Simulation summary

Crystal	Space group	System	Method	Remark	Result	observed
Ta<sub>2</sub>Nb<sub>4</sub>InSb	#47	-	DFT-r2SCAN	-	heat of formation -0.2 eV/atom	-
ThCuSi	#194	-	DFT-r2SCAN	-	magnetic moment 0.2 μB/atom	-
CsTi<sub>4</sub>Ge<sub>2</sub>Si<sub>2</sub>Te<sub>4</sub>	#21	-	DFT-r2SCAN	-	magnetic moment 0.0 μB/atom	-
Ti<sub>2</sub>O<sub>3</sub>	#61	-	r2SCAN+U	without LO-TO splitting	maximum zone-center phonon frequency (no LO-TO splitting) 708 cm⁻¹	Ti2O3 (R-3c): highest zone-centre phonon 567 cm⁻¹ (298 K, Eg mode, Raman)
LiTi<sub>8</sub>C<sub>7</sub>O<sub>2</sub>	#164	(0001) face	DFT-r2SCAN	-	vacuum work function 1.4 eV	-
CsBa2I5	P21/c	-	r2SCAN+rVV10	-	dn_avg/dP 47.18 10⁻³ per GPa; highest photoelastic stress coefficient 13 per TPa; max. AOFM for longitudinal acoustic waves 63.70 10⁻¹⁵ s³/kg; maximum n⁷p²/(ρv) for Brillouin scattering 585.8 10⁻⁹ m² s/kg	-
HfAs	#160	spin-orbit: if heavy	the bands' velocities (r2SCAN, with PBEsol's spin-orbit correction)	-	r2SCAN plasma frequency 1.55 eV	-
Pt<sub>3</sub>In<sub>2</sub>Se<sub>2</sub>	#166	-	DFT-r2SCAN	-	K<sub>0</sub> 83 GPa	-
Si<sub>2</sub>OS<sub>3</sub>	#5	window: 120 400	r2SCAN+D4	-	differential Raman cross-section per unit volume of the most intense peak between 120 and 400 cm⁻¹ 296.3 10⁻⁹ per cm and steradian; combined scattering efficiency of all Raman peaks from 120 to 400 cm⁻¹ (longitudinal optical phonons omitted) 812.3 10⁻⁹ per cm and steradian; peak area of the strongest Raman mode in the 120–400 cm⁻¹ region normalized to the area of the entire spectrum 23 %; maximum phonon frequency ω<sub>max</sub> at the Gamma point (no NAC) 963 cm⁻¹	-
Na<sub>2</sub>BiSbS<sub>4</sub>	#11	-	DFT-r2SCAN	-	crystal density 4.42 g/cm³; signed distance to the hull of all other phases (positive above) 27 meV/atom; E<sub>coh</sub> 3.17 eV/atom	-
cubic BAs	F-43m	-	r2SCAN+rVV10	-	G 138 GPa; Young's modulus E 313 GPa	shear modulus 128 GPa (zincblende, single crystal, averaged), Young's modulus 388 GPa (cubic, single crystal)
NaLiAg<sub>6</sub>Ni<sub>2</sub>Pd<sub>2</sub>O<sub>12</sub>	#146	-	r2SCAN+U	-	K<sub>0</sub> 138 GPa	-
Pd<sub>4</sub>BH<sub>3</sub>	#55	-	DFT-r2SCAN	-	heat of formation -0.1 eV/atom	-
Sc<sub>2</sub>GaN<sub>3</sub>	#36	-	DFT-r2SCAN	-	average volume per atom 13 Å^3/atom	-
Ga<sub>2</sub>Sn<sub>2</sub>O<sub>7</sub>	#87	(110) face	DFT-r2SCAN	-	surface energy 0.9 J/m2	-
Cu<sub>4</sub>Se<sub>3</sub>S	#156	-	r2SCAN+rVV10	-	average volume per atom 19 Å^3/atom	-
KCdInSe<sub>3</sub>	#9	temperature: 300	r2SCAN+rVV10	-	largest eigenvalue of κ<sub>lat</sub> (r2SCAN, phonon BTE, T = 300 K) 0.59 W/m·K; average lattice thermal conductivity κ<sub>L</sub> at 300 K without isotope scattering (Boltzmann transport equation, r2SCAN) 0.48 W/m·K; four-phonon scattering fraction for heat-carrying modes at 300 K from the Boltzmann transport equation with r2SCAN 18.4 %; phonon MFP at 50% of cumulative κ<sub>L</sub> at 300 K from the Boltzmann transport equation with r2SCAN 18.8 nm; lattice thermal conductivity along the a axis at 300 K from the Boltzmann transport equation with r2SCAN 0.59 W/m·K; phonon thermal conductivity along b at 300 K from r²SCAN Boltzmann transport calculations 0.58 W/m·K	-
Ca<sub>2</sub>ZnSb<sub>2</sub>O<sub>8</sub>	#12	-	r2SCAN+rVV10	-	heat of formation -2.2 eV/atom	-
WMo<sub>2</sub>O<sub>6</sub>	#150	-	r2SCAN+U with independent particles and r2SCAN+U's gap, at long wavelengths	-	static birefringence Δn (IPA) 0.061; n(0) (IPA) 2.60	-
PrRh2SbN	Cmcm	-	DFT-r2SCAN	-	crystal density 9.12 g/cm³; signed distance to the hull of all other phases (positive above) 60 meV/atom; density of states at the Fermi energy 0.55 per eV per atom	-
CaZn<sub>3</sub>O<sub>4</sub>	#31	(120) face	DFT-r2SCAN	-	surface energy 0.8 J/m2	-
HfZr<sub>2</sub>TiO<sub>8</sub>	#4	(100) face	r2SCAN+rVV10	-	surface energy 1.5 J/m2	-
NbTcB<sub>3</sub>	#63	(010) face	DFT-r2SCAN	-	surface energy 2.4 J/m2	-
Ga3OCl5	P-1	-	DFT-HSE06	-	calculated direct gap E<sub>g</sub>^dir 4.92 eV	-
Rb<sub>3</sub>PO<sub>4</sub>	#62	-	DFT-r2SCAN	-	low-frequency dielectric constant 7	-
BCT-ZnO	-	-	r2SCAN, Reuss's bound at 300 K	-	B<sub>R</sub> (300 K, r2SCAN) 130.5 GPa	ZnO (P63mc): bulk modulus 139.4 GPa (adiabatic)
CdIn<sub>2</sub>Cl<sub>6</sub>	#149	-	DFT-HSE06	-	calculated direct gap E<sub>g</sub>^dir 3.16 eV; calculated band gap in the presence of spin-orbit coupling 3.10 eV	-
Ag<sub>2</sub>ZnGa	#25	-	r2SCAN+rVV10	-	transport spin polarization (negative if minority spins dominate) 0.00 %; root mean square Fermi velocity 12.48 10⁵ m/s; ħω_p (minimum over directions) 7.60 eV; ρλ figure of merit 10.2 10⁻¹⁶ Ω m²; resistivity × electron MFP, best axis 9.5 10⁻¹⁶ Ω m²; highest ρλ among the transport axes 11.0 10⁻¹⁶ Ω m²	-
Fe<sub>2</sub>CoRu	#225	(110) face	DFT-r2SCAN	-	surface energy 2.6 J/m2	-
TaV<sub>7</sub>O	#119	spin-orbit: if heavy	Eliashberg theory (on r2SCAN's linear response, with PBEsol's spin-orbit correction)	-	superconducting critical temperature T<sub>c</sub> (isotropic Migdal–Eliashberg, r2SCAN, with any spin–orbit coupling correction) 1.8 K; r2SCAN superconducting critical temperature from the anisotropic Eliashberg equations with any spin–orbit coupling (SOC) correction applied 1.9 K; EPC constant λ (r2SCAN, SOC-corrected where applicable) 0.51; logarithmic moment ω<sub>log</sub> of the Eliashberg spectral function at the r2SCAN level, after any spin-orbit correction 22.6 meV; electronic heat capacity coefficient calculated with r2SCAN, after any correction for spin-orbit interaction 29.41 mJ/(mol K²); intrinsic London penetration depth from r²SCAN, with any correction for spin-orbit coupling 54 nm	-
Sc<sub>2</sub>Pt<sub>2</sub>BiSb	#216	-	DFT-HSE06	-	calculated electronic band gap 0.5 eV	-
BiHfVO<sub>6</sub>	#18	-	DFT-r2SCAN	-	G 31 GPa; Young's modulus E 84 GPa	-